Computed values

Within r2SCAN+rVV10, Ga4SnSb2Se (I-42m) is found to have a gap slope with pressure of 112 meV/GPa, a calculated gap slope with log volume of -5.96 eV, a calculated least direct gap slope with log volume of -5.96 eV and a hydrostatic bulk modulus of 53.4 GPa.